amorphous indium gallium zinc oxide with an atomic ratio of In:Ga:Zn = 3:2:1, O atom (bonded to 2 In and 1 Ga; 3.09 Å from the defect) at an O vacancy holding one H (charge +1; as H on metal; the missing O was bonded to 1 In, 1 Ga and 2 Zn; nearest metals In at 2.0 Å, Zn at 2.1 Å, Zn at 2.3 Å, Ga at 2.5 Å and In at 3.6 Å) by HSE06 on r2SCAN geometries (remark: such values missed their lab check; a learned potential made the glass; includes a lasting rearrangement of the glass) => quadrupole coupling C_Q of ¹⁷O 3.99 MHz
amorphous In-Ga-O with In:Ga = 1:2, O atom (bonded to 1 In and 3 Ga; to 1 In and 2 Ga without the defect; 2.65 Å from the defect) at an O vacancy (charge +2; the missing O was bonded to 3 Ga; nearest metals Ga at 1.8 Å, Ga at 2.1 Å, Ga at 2.8 Å, In at 3.1 Å and Ga at 3.5 Å) by r²SCAN (remark: such values missed their lab check; a learned potential made the glass; the sign means little, as η is near 1) => quadrupole coupling C_Q of ¹⁷O -1.88 MHz, field-gradient asymmetry η 0.97
amorphous Ga2O3, O atom (bonded to 3 Ga; 3.64 Å from the defect) at interstitial H (charge +1; as a hydroxyl; nearest metals Ga at 2.4 Å, Ga at 2.5 Å, Ga at 2.5 Å, Ga at 2.6 Å and Ga at 3.0 Å) by HSE06 on r2SCAN geometries (remark: such values missed their lab check; a learned potential made the glass) => quadrupole coupling C_Q of ¹⁷O 5.52 MHz
amorphous In-Zn-O with In:Zn = 5:1, O atom (bonded to 3 In at 2.09 to 2.21 Å), defect-free, melt-quenched sample 7 by r2SCAN with semicore states (remark: such values missed their lab check; a learned potential made the glass) => quadrupole coupling C_Q of ¹⁷O -2.17 MHz